Formula & Symmetry & Functional & Barrier to sliding [meV/Å²] & Barrier to sliding, at the harder gap if there are two [meV/Å²] \\
\hline
Tm3N2 & P-3m1 & r2SCAN+rVV10 & 11.42 & 11.42 \\
In3Se4 (indium selenide) & P-3m1, no. 164 & vdW-DF3-opt2 & 3.20 & 3.20 \\
WS5 (tungsten sulfide) & Cmcm, no. 63 & rev-vdW-DF2 & 4.02 & 4.02 \\
Hg2MnBr6 (mercury manganese bromide) & P-31m, no. 162 & r2SCAN+rVV10 & 1.23 & 1.23 \\
Bi3Te4 (bismuth telluride) & R-3m, no. 166 & rev-vdW-DF2 & 7.53 & 7.53 \\
TaSe5 (tantalum selenide) & Cmcm, no. 63 & r2SCAN+rVV10 & 4.18 & 4.18 \\
CuCrP2Te6 & C2, no. 5 & r2SCAN+rVV10 & 1.51 & 1.51 \\
TiTaSe (titanium tantalum selenide) & P4/nmm, no. 129 & r2SCAN+D4 & 5.95 & 5.95 \\